Computed values

According to LDA, Au₄Ag₅(110) (I4/mmm, no. 139) (film 12.2 angstroms in thickness) (remark: doubtful: it includes the strain energy of another functional's geometry) has a surface energy of 1.32 J/m².
At the r2SCAN level, RhNi₃Al₄(110) (P4/mmm, no. 123) (film 6.1 angstroms in thickness) shows a surface energy of 1.81 J/m².
At the MS-B86bl level, K2NiF4-type K₂CoF₄(001) (film 6.5 angstroms in thickness) (remark: doubtful: it includes the strain energy of another functional's geometry) shows a surface energy of 0.11 J/m².
According to PET-OMat-S (machine-learned potential), CaPd₂PAs(100) (I4mm, no. 107) (film 8.4 angstroms in thickness) has a surface energy of 0.75 J/m².